compound	space group	system	functional	remark	result
Sr2TaN3	C2/c	Se substituting for N (site 1 of 4), 1 in 12	SCAN	-	net spin magnetization integrated over the cell 1 μ_B; largest on-site spin moment 0.243 μ_B
triclinic Ge6SSe3Te2	No. 1	antimony on the tellurium site (Sb_Te) (site 2 of 2), 1 in 8	PET-MAD-S 1.6 (machine-learned potential)	-	energy of substitution 0.58 eV
monoclinic C6Nb2Sc3Ta	No. 12	neutral vacant carbon site (Va_C) (site 2 of 2), 36-atom cell, from the pure elements	PET-OMat-S (machine-learned potential)	-	formation enthalpy 0.54 eV
orthorhombic ordered Mg3PdAl0.5Ga0.5	No. 25	-	LAK	-	N(E) within ~0.4 eV of E_F 0.338 states/eV per atom
hexagonal Ge3Ti5	No. 193	iron on the germanium site (Fe_Ge), 1 in 12	PET-OMat-S (machine-learned potential)	-	energy of substitution 1.84 eV
cubic PtZn2Zr	No. 216	-	HSE06 hybrid DFT	doubtful: it includes the strain energy of another functional's geometry	formation energy from the elements -0.70 eV per atom
Ta3Nb2TiC6	P-1	neutral C vacancy (next to 3 Nb and 3 Ta), 24-atom cell, from the pure elements	HSE06 hybrid DFT	doubtful: it includes the strain energy of another functional's geometry	formation enthalpy 0.42 eV
tetragonal InLa2NSr	No. 123	-	optB88-vdW	-	N(E) within ~0.4 eV of E_F 0.618 states/eV per atom
orthorhombic CdO3Sr2(010) surface	No. 71	10.1 Å film	r2SCAN meta-GGA	-	VBM depth below vacuum 4.03 eV
tetragonal Ir3Si2Ta	No. 123	-	DFT (PBEsol)	-	computed energy gap 0.00 eV
rhombohedral As2AuCs5(11-20) surface	No. 166	15.3 Å film	DFT (PBEsol)	-	computed energy gap 0.24 eV
tetragonal Co2LaPSi	No. 107	neutral vacant silicon site (Va_Si), 25-atom cell, from the pure elements	DFT (PBEsol)	-	formation enthalpy 2.96 eV
tetragonal ordered Cd0.5Zn0.5Se	No. 122	-	HSE06 hybrid DFT	-	lattice parameter a 5.939 Å; lattice parameter c 11.74 Å
orthorhombic CaFePRuSi	No. 44	-	mBEEF	-	N(E) within ~0.4 eV of E_F 0.584 states/eV per atom
triclinic ordered Ga0.625Al0.375P0.625As0.375	No. 1	neutral aluminum on the gallium site (Al_Ga) (site 4 of 5), 32-atom cell	CAM-B3LYP	-	computed largest eigenvalue gap in the neighborhood of the Fermi level 3.779 eV; computed gap between the highest occupied and lowest unoccupied levels 3.779 eV
chalcopyrite ZnGeP2	I-42d	Pb substituting for Zn, 1 in 8	SevenNet-0 (machine-learned potential)	-	energy of substitution 1.46 eV
tetragonal Ge2Hf3	No. 127	iridium on the germanium site (Ir_Ge), 1 in 12	r2SCAN meta-GGA	-	energy of substitution 0.41 eV
MgY4Ga3	P4/mmm	neutral Y-on-Ga antisite (site 1 of 3), 32-atom cell, from the pure elements	r²SCAN+D3(BJ)	-	formation enthalpy 2.56 eV
cubic AuCuGaSc(110) surface	No. 216	6.7 Å film	r2SCAN meta-GGA	-	work function 4.11 eV
hexagonal AlNi2Ti	No. 194	zinc on the aluminum site (Zn_Al), 1 in 8	DFT (PBEsol)	-	energy of substitution 1.00 eV
Pt3Cu2Al10	I4/mmm	Zn substituting for Cu, 1 in 4	DFT (PBEsol)	-	energy of substitution 0.52 eV
tetragonal Al3Co3TiW	No. 115	hafnium on the tungsten site (Hf_W), 1 in 4	r2SCAN meta-GGA	-	lattice parameter a 3.758 Å; lattice parameter c 7.772 Å; ⟨d⟩ from the doped site to its 12 NNs 2.717 Å; ΔV_atom/V_atom 1.023 %
monoclinic Ga7P2Sb5	No. 8	silicon on the gallium site (Si_Ga) (site 1 of 7), 1 in 21	SOGGA11	-	computed gap between the highest occupied and lowest unoccupied levels 0.000 eV
tetragonal AsLa2Se	No. 123	sulfur on the selenium site (S_Se), 1 in 8	PET-OMat-S (machine-learned potential)	-	energy of substitution -0.26 eV
hexagonal GaRuY	No. 187	-	HISS	-	N(E) within ~0.4 eV of E_F 0.466 states/eV per atom
tetragonal AlIn2Zr3	No. 123	-	AM05	-	N(E) within ~0.4 eV of E_F 0.728 states/eV per atom
cubic AlAuTi	No. 216	scandium on the titanium site (Sc_Ti), 1 in 8	optB88-vdW	doubtful	net spin magnetization integrated over the cell 0.001 μ_B; largest on-site spin moment 0.000 μ_B
orthorhombic Lu2O7TiZr	No. 74	-	MACE-MPA-0 (machine-learned potential)	-	G_Hill 93.66 GPa; Hill-averaged Young's modulus 239.5 GPa; highest Gamma-point phonon wavenumber of the calculated cell 807.9 cm-1; Poisson's ratio (Hill) 0.279; longitudinal sound speed in the polycrystalline material 6.425 km s⁻¹; isotropic aggregate V_S 3.559 km s⁻¹
Hf3Zr2SSe9	Cm	-	r²SCAN+D3(BJ)	doubtful	m_e* 0.54 mₑ
purple plague (Al2Au)	No. 225	(311)-oriented surface, 12.7 Å film	r2SCAN meta-GGA	-	avg. NN distance r_NN 2.570 Å; height difference between the highest and lowest nuclei in the film 11.52 Å; minimum interatomic distance 2.538 Å
orthorhombic Ca2GeS4	No. 40	tin on the germanium site (Sn_Ge), 1 in 4	revTPSS	doubtful: it includes the strain energy of another functional's geometry	energy of substitution 0.09 eV
Ti2AgAl3	P3m1	-	r²SCAN+SOC	-	N(E) within ~0.4 eV of E_F 0.633 states/eV per atom